| Compound | Symmetry | System | Functional | Result | measured |
|---|---|---|---|---|---|
| YNiHgSi2 | I-4m2 | - | LDA | lowest optical phonon at the zone centre (negative if imaginary) 78.59 cm⁻¹ | - |
| CdSr2O3 | #71 | - | LDA | formation energy -2.5 eV per atom | - |
| ditantalum silicide (Ta2Si) | #140 | +3% equibiaxial strain in (001), other strain components zero | HSE06 | theoretical band gap 0.0 eV | unstrained Ta2Si (I4/mcm): band gap = 0 eV (metallic, no gap) |
| ordered Mg0.5Zn0.5CuGa | #164 | - | r2SCAN+SOC | formation energy -0.1 eV per atom | - |
| CuBa4NaC2O10 | #121 | at 12 GPa | r2SCAN+rVV10 | volume 13 Å³ per atom | - |
| BaIrNiZn | R3m | - | LDA | volume 21 Å³ per atom | - |
| In2AsN | #123 | - | PET-OMat-S (machine-learned potential) | volume 19 Å³ per atom | - |
| Al5CoTi | #123 | - | HSE06 | volume 15 Å³ per atom | - |
| titanium nitride (TiN) | #221 | - | r2SCAN+SOC | theoretical band gap 0.0 eV | TiN (phase not stated): band gap = 0 eV (metallic, no gap) |
| TiCu4Te4 | #121 | - | PET-OMAD-S (machine-learned potential) | lowest optical phonon at the zone centre (negative if imaginary) 55.78 cm⁻¹ | - |
| B4NP2As | Cm | - | r2SCAN | density 3.811 g/cm³; mean distance to the nearest neighbour 1.797 Å; lattice constant a 10.22 Å; lattice constant b 3.114 Å; lattice constant c 5.395 Å; β of the conventional cell 99.95 ° | - |
| Nb2SrS6 | #12 | - | PBEsol | volume 25 Å³ per atom | - |